Computed values

- MgTi4N5 (Immm), slab: large: RPBE RPBE adsorption energy of F -1.357 eV
- Ti2PtN(010) surface (Cmcm), slab: large: RPBE RPBE adsorption energy of F -0.978 eV
- Cu7Ge3(11-2) surface (C2/m), slab: large: RPBE RPBE adsorption energy of F -0.21 eV
- LiZr4N5(001) surface (I4/m), slab: large: RPBE RPBE adsorption energy of F -1.644 eV
- TiPtSi (Pnma), (210) surface, slab: large: RPBE RPBE adsorption energy of F -1.515 eV
- rock-salt ZrC(100) surface (Fm-3m), slab: large: RPBE RPBE adsorption energy of F -0.598 eV
- Ti4NbIn3(114) surface (I4/mmm), slab: large: RPBE RPBE adsorption energy of F -2.20 eV
- Zr2CN(10-14) surface (R-3m), slab: large: RPBE RPBE adsorption energy of F -1.437 eV
- Ti4WIr3 (I4/mmm), slab: large: RPBE (remark: −1.84 eV on another face) RPBE adsorption energy of F -1.108 eV
- Zr2CuSi2(001) surface (C2/m), slab: large: RPBE RPBE adsorption energy of F -1.177 eV
- InMo3Te3(10-10) surface (P63/m), slab: large: RPBE RPBE adsorption energy of F -0.79 eV, E_ads of NH2 (RPBE) 0.41 eV, F adsorption energy minus NH2 adsorption energy (RPBE) -1.20 eV
- Zr3NbC4(01-18) surface (R-3m), slab: large: RPBE RPBE adsorption energy of F -0.898 eV